First-principles data

B8P3N5 [Cm] by PBE+D3(BJ) → harmonic average of the effective mass of holes over crystal directions 0.332 m_e
WMoO<sub>6</sub> [Pmm2] by PBEsol → mean atomic volume 14 Å3/atom
SiO<sub>2</sub> (silicon(IV) oxide), thin film exposing the (0001) face, ~7 Å thick, outermost O replaced by S by HSE06@PBE → electron affinity χ 3.9 eV
InBAs<sub>2</sub> [R3m], (11-20) surface plane, film 7.5 angstroms in thickness by LDA → average nearest-neighbor distance 2.176 angstrom, separation of the film's two opposite outermost atomic planes 6.811 angstrom, smallest interatomic separation 2.016 angstrom